Calculated properties

Within r2SCAN, the (0001) surface of hexagonal CaNi2Si (space group P6_3/mmc) (outermost layer a half-occupied layer of Ca, subsurface Ni) is found to have a perpendicular relaxation of the outermost calcium atoms away from the slab's central plane of -0.34 Å.
Lu on the Ba site in orthorhombic BaLu2O4 (space group Pnma) (in the growth limit that most favours this defect) was studied in r2SCAN with HSE06 band edges (remark: further charges may be stable), where its midgap formation energy equals -0.09 eV.
Within r2SCAN with HSE06 band edges, Mg on the Zn site in trigonal MgZnSeS (space group P3m1) (in the growth limit that most favours this defect) (remark: Its formation energy is below zero at every Fermi level, so either the crystal takes up this defect in bulk, or a competing phase that would limit it isn't listed) is found to have a midgap formation energy of -0.27 eV.
Within r2SCAN, a random alloy of Gd0.75Bi0.25VO4 (space group I41/amd) is found to have a formation energy per atom of -2.97 eV atom⁻¹.
Within r2SCAN+rVV10, the (102) surface of CuAuAl2Te4 (space group I-4) (ending in CuAuAl2Te3 over Te and, on the other side, ending in Te over CuAuAl2Te3) is found to have an average surface energy of 0.44 J/m^2, a bulk CBM minus lowest unoccupied surface-state energy of 0.68 eV and an azimuthally averaged mean surface stress (tensile > 0) of 0.6 N/m.
Within HSE06, the (101) surface of triclinic Bi2AlSe2BrCl4 (space group P-1) (outermost layer a half-occupied layer of Br, subsurface Cl, from the bulk band edges) is found to have an E_vac − E_VBM of 6.93 eV.
Within HSE06, In on Sn's site next to a vacancy of Sn in α-SnO (space group P4/nmm) is found to have a metastable E(-/2-) - E_VBM of 0.33 eV, a metastable E_CBM - E(-/2-) of 0.28 eV, a metastable E(2-/3-) - E_VBM of 0.23 eV and a metastable E_CBM - E(2-/3-) of 0.39 eV.
Within r2SCAN, the (10-11) surface of alpha-GaPO4 (outermost layer a half-occupied layer of Ga, subsurface GaO) is found to have an average surface energy of 1.10 J/m^2, an occupied surface-state energy referenced to the valence band top of 1.39 eV, a bulk CBM minus lowest unoccupied surface-state energy of 0.33 eV and an azimuthally averaged mean surface stress (tensile > 0) of 0.1 N/m.
Within r2SCAN+rVV10, the (001) surface of monoclinic BaYAgSe3 (space group P2_1/m) (outermost layer Se, subsurface YSe) is found to have an E_surf of 0.56 J/m^2.
Within r2SCAN with HSE06 band edges, the Se vacancy in orthorhombic FeSe2 is found to have a number of unpaired electrons (q = +1) of 3, a number of unpaired electrons (q = 0) of 0.00, a number of unpaired electrons (q = -1) of 1 and a number of unpaired electrons (q = -2) of 2.
A Zr atom occupying a Sc lattice site in cubic Sc3Ga5O12 (space group Ia-3d) was studied in r2SCAN with HSE06 band edges (remark: further charges may be stable), where its number of unpaired electrons (q = +1) equals 0.00 and its number of unpaired electrons (q = 0) equals 1.
Interstitial Li in P2O5 (space group Fdd2) (in the growth that favours it most) was studied in r2SCAN with HSE06 band edges (remark: further charges may be stable), where its energy of formation for net charge +1 with the electron chemical potential at the VBM equals -3.06 eV.
Within r2SCAN, Cr hopping between interstitial positions in orthorhombic YF3 (space group Pnma) (charge state +3, unpaired electrons: 3) (remark: The lowest form's or the saddle's largest moves, in the smaller cell and then in HSE06, add up to over 0.8 Å, so HSE06's value is less sure) is found to have a migration energy barrier along the [0 1 0] direction of 2.53 eV and an Em (3D, upper bound) of 2.86 eV.
The (001) surface of tetragonal Mg5AgIn4 (space group P4/mmm) (outermost layer In, subsurface Mg, In, Mg, In, Mg and Ag) was studied in r2SCAN, where its work function equals 4.28 eV.
Within r2SCAN+rVV10, the (101) surface of Ba2BiSb2 (space group Immm) (ending in Bi over Ba and, on the other side, ending in Ba over 2 Sb) is found to have an average surface energy of 0.55 J/m^2 and an azimuthally averaged mean surface stress (tensile > 0) of 0.3 N/m.
Within r2SCAN, P hopping between interstitial positions in rutile GeO2 (charge state +5) (remark: r2SCAN's barrier changed by +0.40 eV from the smaller supercell to the larger, so it may not be converged in the cell's size; this method missed its lab check) is found to have a diffusion barrier along [0 0 1] of 1.69 eV.
Within HSE06, the (010) surface of ZnInGaO4 (space group Cmcm) (ending in half a plane of In2O4 over ZnGa, from the bulk band edges) is found to have an E_vac − E_VBM of 7.71 eV.
Within r2SCAN+rVV10, a self-trapped hole polaron in rhombohedral CdInAsS (space group R3m) (remark: no self-trapped carrier was found) is found to have an E_trap of 0.00 eV.
A F atom occupying a S lattice site in orthorhombic Mg2ZnSeS2 (space group Cmc2_1) was studied in r2SCAN with HSE06 band edges (remark: further charges may be stable), where its zero-phonon line for hole capture in charge state -1 equals 2.87 eV, its Franck–Condon relaxation energy on hole trapping by the -1 charge state equals 1.09 eV, its average phonon energy ⟨ħω⟩ for hole trapping at a defect of charge -1 equals 27 meV, its lower-bound estimate of the Huang–Rhys parameter S for hole trapping in charge state -1 equals 40.9, its classical hole capture barrier (q = -1) equals 0.73 eV and its peak emission energy Eem for hole capture at charge -1 (if radiative) equals 1.78 eV.
Within r2SCAN+rVV10, hexagonal CeHBrCl (space group P6_3mc) is found to have an exfoliation energy per unit area of 12.4 meV/Å^2, an energy per atom required to isolate a layer from the bulk of 43 meV atom⁻¹, a work function difference ΔΦ between the two faces of the monolayer of 0.05 eV and a net magnetic moment of the monolayer of 1 μB per formula unit.
A Mn atom occupying a Cu lattice site in orthorhombic Cu3AsS4 (space group Pmn2_1) (4b site (0.25, 0.33, 0.5), under growth conditions most favorable to the defect) was studied in r2SCAN with HSE06 band edges (remark: further charges may be stable), where its midgap formation energy equals 2.80 eV.
Interstitial Sb in ZnSiSb2 (space group I-42d) was studied in r2SCAN+rVV10 with HSE06 band edges, where its ZPL position for electron capture by a center of charge 0 equals 0.64 eV, its relaxation energy for electron capture in charge state 0 equals 0.23 eV, its PL peak position for radiative electron capture by the 0 charge state equals 0.41 eV and its luminescence band width at room temperature for capture of an electron by the defect with charge 0 equals 0.26 eV.
Ge on As's site in Cd2SiAs4 (space group Pnma) (site 4c at 0.11 0.25 0.43, in the growth that favours it most) was studied in r2SCAN with HSE06 band edges, where its energy of formation for net charge 0 with the electron chemical potential at the VBM equals 0.81 eV and its energy of formation for net charge -1 with the electron chemical potential at the VBM equals 0.83 eV.
Within r2SCAN with HSE06 band edges, the Ga vacancy in zinc-blende GaN (space group F-43m) (in the growth limit that most favours this defect) is found to have an energy of formation for net charge +3 with the electron chemical potential at the VBM of 5.57 eV, an energy of formation for net charge +2 with the electron chemical potential at the VBM of 6.38 eV, an energy of formation for net charge 0 with the electron chemical potential at the VBM of 6.99 eV, an energy of formation for net charge -1 with the electron chemical potential at the VBM of 8.46 eV, an energy of formation for net charge -2 with the electron chemical potential at the VBM of 10.58 eV and an energy of formation for net charge -3 with the electron chemical potential at the VBM of 13.35 eV.
Within r2SCAN, the (001) surface of orthorhombic YNiAl2 (space group Cmcm) (outermost layer Al, subsurface YNi) is found to have a perpendicular relaxation of the outermost aluminum atoms away from the slab's central plane of -0.12 Å.
Within r2SCAN, the (100) surface of Mo2C (space group Pnnm) (ending in C over 2 Mo) is found to have a work function of 5.32 eV. Measurements on Mo2C (phase not stated) find a work function of 4.74 eV.
Within HSE06, the (01-12) surface of BaCo2(AsO4)2 (space group R-3) (ending in O over Co, from the bulk band edges) is found to have an electron affinity χ of 2.91 eV.
Within r2SCAN, the (11-1) surface of monoclinic Ca2V2O7(O2) (space group C2/c) (outermost layer Ca, subsurface 2 O) is found to have an E_surf of 0.51 J/m^2.
F on the Se site in tetragonal BaAgSeF (space group P4/nmm) was studied in r2SCAN with HSE06 band edges (remark: further charges may be stable), where its ZPL position for electron capture by a center of charge 0 equals 1.16 eV, its relaxation energy for electron capture in charge state 0 equals 0.54 eV, its mean energy of the phonons coupled to electron capture by a center of charge 0 equals 17 meV, its lower bound on the electron–phonon coupling strength (Huang–Rhys S) for electron capture at defect charge 0 equals 32.2, its classical NMP barrier (e⁻ capture, initial charge state 0) equals 0.18 eV and its PL peak position for radiative electron capture by the 0 charge state equals 0.62 eV.
The (10-1) surface of monoclinic TaVO4 (space group P2_1/c) (outermost layer 2 O, subsurface TaV, from the bulk band edges) was studied in r2SCAN+U, where its electron affinity χ equals 5.36 eV.
Within r2SCAN with HSE06 band edges, a Mg interstitial defect in cubic Sc2O3 (space group Ia-3) (remark: further charges may be stable) is found to have a free-to-bound emission linewidth at room temperature (hole capture in charge state +1) of 0.65 eV.
Within DD-RSH-CAM, the O vacancy in alpha-PbO (space group P4/nmm) (remark: further charges may be stable) is found to have an E(2+/0) - E_VBM of 1.70 eV and an E_CBM - E(2+/0) of 0.67 eV.